We ran HSE on the (1$\bar{1}$0) surface plane of C$_{22}$H$_{18}$CuN$_{10}$O$_{14}$S$_{4}$ (P$\bar{1}$) (O-terminated, with half a layer of O$_{2}$N$_{2}$H$_{2}$, H, C$_{2}$O and N beneath, from the bulk band edges) and found that its ionization potential (IP) is 6.63 eV.
When the (102) surface plane of BeCdS$_{2}$ (I$\bar{4}$2d) (S-terminated, with Cd$_{2}$Be$_{2}$S$_{2}$ beneath, from the bulk band edges) is calculated with r²SCAN, the ionization potential (IP) is 6.47 eV.
When the (101) surface plane of C$_{12}$H$_{12}$CdN$_{12}$ (P$\bar{1}$) (terminated by half a layer of N, with C, half a layer of N and C beneath, from the bulk band edges) is calculated with r²SCAN+rVV10, the electron affinity is 1.94 eV.
When the (0001) surface plane of 3R-molybdenum ditelluride (Te-terminated, with Mo beneath, from the bulk band edges) is calculated with r²SCAN+rVV10, the ionization potential (IP) is 4.88 eV. In the lab, MoTe2 (P63/mmc) shows an ionisation energy of 4.9 eV ((0001) face, photoemission).
When a native H interstitial (H$_{\mathrm{i}}$) in laurionite-type barium hydroxide iodide is calculated with r²SCAN+rVV10 with HSE06 band edges, the (+1/-1) level relative to the valence band maximum is 3.41 eV and the (+1/-1) level's depth below the conduction band minimum is 1.86 eV.
When a vacancy–Ti defect pair (VSi–TiHf) in zircon-type hafnium orthosilicate is calculated with PBE0 (remark: the host may rearrange around Ti_Hf–v_Si(-5); Ti_Hf–v_Si(-5) may not be converged; Ti_Hf–v_Si can rearrange into a lower defect; v_Si(-4) may not be converged; v_Si can rearrange into a lower defect), the association energy ((Ti$_{\mathrm{Hf}}$-V$_{\mathrm{Si}}$)$^{-5}$ formed from Ti$_{\mathrm{Hf}}^{-1}$ + V$_{\mathrm{Si}}^{-4}$, positive if bound) is -0.89 eV.
We ran r²SCAN on the (110) facet of monoclinic Pr2AlGe6 (praseodymium aluminum germanide) (C2/m) (outermost layer 2 Ge, subsurface Ge) and found that its average surface stress (f$_{xx}$ + f$_{yy}$)/2 (positive in tension) is 1.3 N/m.
When the (100) surface plane of MoDyO$_{4}$Cl (C2/m) (O-terminated, with Cl and Mo beneath) is calculated with r²SCAN, the displacement of surface oxygen atoms away from the middle of the slab is -0.08 angstrom.
When a H–Y defect pair (H$_{\mathrm{i}}$–Y$_{\mathrm{Sn}}$) in tetragonal stannous oxide is calculated with HSE, the total magnetic moment in charge state 0 is 0 μB.
We ran r²SCAN with HSE06 band edges on a Cu interstitial defect (Cu$_{\mathrm{i}}$) in MoO$_{3}$ (molybdic oxide) (Pna2$_{1}$) (remark: further charges may be stable) and found that its (+3/+2) level relative to the valence band maximum is 1.67 eV, its (+3/+2) level's depth below the conduction band minimum is 1.41 eV, its (+2/+1) level relative to the valence band maximum is 1.90 eV and its (+2/+1) level's depth below the conduction band minimum is 1.18 eV.
We ran r²SCAN on a dilute Mn impurity in Cd$_{3}$Er (Cmcm) (remark: it replaces Cd; with a chemical potential of -0.17 eV for the replaced atom) and found that its solution energy E$_{sol}$ (elemental solute reference) is 0.49 eV.
We ran HSE on a Zr–N defect pair (ZrGa–NO) in beta-gallia (C2/m) (remark: shallow levels aren't counted) and found that its lowest stable charge state is 0 e.
We ran r²SCAN+rVV10 with HSE06 band edges on Sb on the Ge site (SbGe) in ZnCu$_{2}$GeTe$_{3}$S (Cm) (in the growth that favours it most) (remark: further charges may be stable) and found that its E$_{form}$ (E$_{F}$ at midgap) is 1.03 eV.
We ran r²SCAN with HSE06 band edges on the F vacancy (VF) in GaBaF$_{5}$ (P2$_{1}$2$_{1}$2$_{1}$) (site 4a at 0.12 0.65 0.17) (remark: further charges may be stable) and found that its (+1/-1) level relative to the valence band maximum is 6.52 eV and its (+1/-1) level's depth below the conduction band minimum is 2.02 eV.
When Si on the B site (SiB) in Bi$_{3}$B$_{5}$O$_{12}$ (Pnma) (site 4c at 0.2 0.25 0.99) is calculated with HSE, the (+1/-1) level relative to the valence band maximum is 3.95 eV and the (+1/-1) level's depth below the conduction band minimum is 0.75 eV.
When a randomly substituted solid solution of Si$_{0.969}$Ti$_{0.031}$C (F$\bar{4}$3m) is calculated with r²SCAN, the volume is 10.4 Å^3/atom.
When a Mg–Mg defect pair (MgC–MgC) in diamond (carbon) is calculated with HSE (remark: shallow levels aren't counted), the lowest stable charge state is -2 e.
We ran HSE on the (116) surface plane of In$_{2}$AgSbTe$_{2}$ (I$\bar{4}$m2) (In2AgSbTe2-terminated, with In2AgSbTe2 beneath, from the bulk band edges) and found that its ionization potential (IP) is 5.14 eV.
When Si on the Al site (SiAl) in ordered Ga$_{0.75}$Al$_{0.25}$P (P$\bar{4}$3m) is calculated with r²SCAN with HSE06 band edges, the (+1/0) level relative to the valence band maximum is 2.25 eV and the donor ionization energy (+1/0) is 0.04 eV.
When the (001) surface plane of SnCdCu$_{2}$TeSe$_{3}$ (Cm) (terminated by half a layer of Cu, with 2 Se beneath and, on the other side, terminated by half a layer of Cu, with TeSe beneath) is calculated with r²SCAN+rVV10, the γ$_{avg}$ is 0.40 J/m2 and the directionally averaged mean tensile surface stress f is 0.2 N/m.
We ran r²SCAN with HSE06 band edges on In on the Si site (InSi) in MgSi$_{2}$B$_{12}$ (Pnma) (site 4c at 0.08 0.25 0.87, in the growth that favours it most) (remark: further charges may be stable) and found that its E$_{form}$ (E$_{F}$ at midgap) is 3.10 eV.
When Nd on the Cd site (NdCd) in Cd$_{4}$OS$_{3}$ (Pmn2$_{1}$) (site 4b at 0.23 0.68 0.0, in the growth that favours it most) is calculated with r²SCAN with HSE06 band edges, the formation energy at the VBM for charge state +1 is 0.08 eV and the formation energy at the VBM for charge state 0 is 1.83 eV.
When the (110) surface plane of calciborite (calcium metaborate) (Pccn) (Ca-terminated, with O beneath) is calculated with r²SCAN, the average surface stress (f$_{xx}$ + f$_{yy}$)/2 (positive in tension) is 0.5 N/m.
We ran r²SCAN on the (001) surface plane of IrMnLaGe$_{2}$ (I$\bar{4}$m2) (La-terminated, with Ge beneath) and found that its electron work function is 2.43 eV.